Simulation summary

Ru₄RhNi (space group P3m1), (11-20) surface plane, 4.0 Å film by r2SCAN+rVV10 -> density of states within about 0.2 eV of the Fermi level 1.728 states/eV per atom
Ca₃IrAl₃Si₂ (space group P-62m) by rMS-RPBEl (remark: doubtful: it includes the strain energy of another functional's geometry) -> energy of formation -0.48 eV per atom
RbCdInCl6 (space group P312), (11-20) surface, 6.7 Å film by HISS -> electron affinity 3.56 eV
Ge₅Si (space group P-1), Ga-for-Ge substitution (GaGe) (site 5 of 5), 1 in 20 by DFT-HSE06 (remark: doubtful: it includes the strain energy of another functional's geometry) -> substitution energy 0.47 eV
TaSn3S7Se (space group P3m1), Nb substituting for Ta, 1 in 4 by r2SCAN+D3(BJ) -> substitution energy -0.07 eV
Sc₃SiSe₂ (space group C2/c), (010) surface plane, 11.4 Å film by DFT-HSE06 -> calculated band gap 0.00 eV
Ag₃Pd₃Cd₂ (space group Fmmm) by DFT (LDA) (remark: doubtful: it includes the strain energy of another functional's geometry) -> energy of mixing from Ag3Cd and Pd3Cd in the Pm-3m structure -84.83 meV/atom
Al₈PAs₅Sb₂ (space group Cm), neutral vacancy on the Al sublattice (VAl) (site 3 of 8), 32-atom cell by DFT-r2SCAN (remark: doubtful: the moment doesn't fit the electron count, so bands are partly filled on this k-mesh) -> net spin moment of the cell 1.34 μB, largest spin moment on one atom 0.236 μB
ordered Ba₀.₅Ca₁.₅Ge (space group Pmc2₁), (110) surface plane, 4.3 Å film by DFT-r2SCAN -> electron affinity 1.96 eV
Sc₂AgSi₂ (space group P4/mbm), neutral interstitial Xe (Xeᵢ), 30-atom cell, from the pure elements by DFT-PBEsol -> defect formation energy 6.03 eV
SrLaPd₂As₂ (space group P-3m1) by mTASK -> density of states within about 0.2 eV of the Fermi level 0.206 states/eV per atom
HfTa₂N (space group P4/nmm), Zr-for-Hf substitution (ZrHf), 1 in 8 by DFT-PBEsol -> substitution energy -0.16 eV
CaRu₂SO₅ (space group Cm) by SevenNet-0 (machine-learned potential) -> elastic Debye temperature 323.1 K
Lu₂S₂Te (space group Immm) by DFT-PBEsol -> transverse speed of sound in a polycrystal 2.062 km/s, elastic Debye temperature 227.2 K
Ti₈Ir₂Ga (space group C2/m), (001) surface plane, 11.9 Å film by DFT-r2SCAN -> density of states within about 0.2 eV of the Fermi level 0.931 states/eV per atom
AuPS₂ (space group Pm), isolated sheet, 3 layers by HSEsol (remark: doubtful) -> ionization potential 4.97 eV
MgSc₃Pd₂ (space group P4/mmm) by DFT-PBEsol -> lowest optical phonon at the zone centre (negative if imaginary) 81.91 cm⁻¹
Al₅P₂As₂Sb (space group R3m), (11-20) surface plane, 4.0 Å film by DFT-r2SCAN -> electron affinity 3.61 eV
TiIrCuAl (space group F-43m), Ni-for-Ir substitution (NiIr), 1 in 8 by DFT-r2SCAN -> lattice constant a 6.043 Å, mean distance from the doped site to its 8 nearest neighbours 2.573 Å, change in volume per atom -0.859 %
TaPt₂SSe₅ (space group Cm) by rVV10 -> density of states within about 0.4 eV of the Fermi level 0.495 states/eV per atom
RhPd₄Pt₄ (space group Cm) by HISS -> calculated band gap 0.00 eV
Ba₆Ni₅O₁₅ (space group R32) by DFT-PBEsol -> largest spin moment on one atom 1.482 μB
Rb2TeO2F4 (space group C2/m) by r2SCAN+D4 -> calculated band gap 3.90 eV
TaNiAl2 (space group P4/mmm) by DFT-PBEsol -> bulk modulus 170 GPa
CuAlF₆ (space group R-3), (11-20) surface plane, 7.3 Å film by DFT-PBEsol -> largest spin moment on one atom 1.035 μB
In₄GaAs₄Sb (space group Cm), (010) surface plane, 8.6 Å film by DFT-PBEsol -> ionization potential 4.85 eV
OsTlOCl₄ (space group C2/m), isolated sheet, 1 layer by mBEEF (remark: doubtful) -> work function 6.91 eV
SnGe9 (space group Cm) by DFT (LDA) -> density of states within about 0.4 eV of the Fermi level 0.057 states/eV per atom
tetragonal PdS, Hf-for-Pd substitution (HfPd) (site 3 of 3), 1 in 16 by DFT-r2SCAN -> lattice constant a 6.508 Å, lattice constant c 6.667 Å, mean distance from the doped site to its 4 nearest neighbours 2.523 Å, change in volume per atom 1.516 %
Li₂InAlSe₄ (space group I-42m), neutral Al-on-In antisite defect (AlIn), 40-atom cell by DFT-HSE06 -> calculated widest gap near the Fermi level 2.597 eV, calculated gap between filled and empty levels 2.597 eV
ZrTi₃Ge₃Si₅ (space group P2), In-for-Ge substitution (InGe) (next to 2 Ge, 3 Si, 3 Ti and 2 Zr), 1 in 9 by PET-OMAD-S (machine-learned potential) -> substitution energy 1.41 eV
Zr₂Ti₂NbN₅ (space group R3m) by r2SCAN+SOC -> density of states within about 0.4 eV of the Fermi level 0.390 states/eV per atom